First-principles data

monoclinic MoW4V (C2/m, #12) by r2SCAN => bulk modulus K 292 GPa
rhombohedral InAu6Ba2Si (R-3m, #166) by r2SCAN => density of states at the Fermi energy including spin-orbit interaction 0.34 per eV per atom
orthorhombic Hg3Ta2SO4F10 (Fdd2, #43) by r²SCAN+rVV10 => energy above the convex hull 0.0 meV/atom, atomization energy per atom 4.61 eV/atom, theoretical density 6.67 g/cm^3, heat of formation with spin-orbit effects included -2.487 eV/atom
tetragonal AlGaPt2La (P4/nmm, #129) by r2SCAN => imaginary part of the interband dielectric function at 3 eV 7.8, imaginary part of the interband dielectric function at 5 eV 8.3
monoclinic SnMn5O12 (C2/m, #12) by r²SCAN+U+rVV10 => bulk modulus K 79 GPa
CsCl-type BeNi by r2SCAN => absorption cross section per unit volume of a small sphere in water from 400 to 700 nm 20 μm²/μm³, absorption cross section per unit volume of a small sphere in water from 700 to 1350 nm 6.0 μm²/μm³
RuCuZn6 (Cmmm) by r2SCAN => enthalpy of formation -0.09 eV/atom
tetragonal Ga5Ir (I4/mcm, #140) by r2SCAN => density of states at the Fermi energy including spin-orbit interaction 0.32 per eV per atom
monoclinic Sn3AsSe6 (P21/m, #11) by r²SCAN+rVV10 => EFG Vzz (As) -1.91 ×10²¹ V/m², quadrupole asymmetry parameter for arsenic 0.38, magnitude of the As quadrupole coupling constant 14.4 MHz, maximum arsenic nuclear quadrupole resonance (NQR) frequency 7.35 MHz
rhombohedral TmDy3Li4Te8 (R-3m, #166) by r²SCAN+rVV10 shifted to the HSE06 gap (remark: 4f levels left out) => theoretical E_onset − Eg 1.26 eV, direct absorption onset at α = 10 μm⁻¹ 2.89 eV, absorption coefficient at 589 nm from direct transitions 0.029 per μm, theoretical maximum power conversion efficiency of a 0.5 μm thick solar cell from direct absorption 4.3 %
YOsB4 (Pbam) by r2SCAN => modulus of elasticity in shear 194 GPa, modulus of elasticity 460 GPa, transverse contraction ratio 0.19, theoretical density 8.74 g/cm^3, bulk modulus of elasticity 244 GPa, Ranganathan–Ostoja-Starzewski anisotropy index 0.05
orthorhombic Sn2Ti3O10 (Cmm2, #35) by r2SCAN => theoretical density 5.40 g/cm^3
orthorhombic In2Ag5Ca (Immm, #71) by r2SCAN => plasma frequency 5.97 eV, rms band velocity at the Fermi level 8.66 ×10⁵ m/s, resistivity–mean free path product (ρλ) 12.9 ×10⁻¹⁶ Ω m², minimum plasma energy ħω_p 5.78 eV, maximum Drude plasma frequency 6.32 eV, ρλ product along the best axis 11.4 ×10⁻¹⁶ Ω m²
monoclinic OsZrSr2O6 (C2/m, #12) by r2SCAN => enthalpy of formation -2.78 eV/atom
monoclinic RuCrCa2O6 (C2/m, #12) by r²SCAN+U => bulk modulus K 185 GPa
monoclinic Pd2NiI6 (C2/m, #12) by r²SCAN+U+rVV10 => absolute value of the spin moment μS at the Ni site (SOC included) 1.50 μB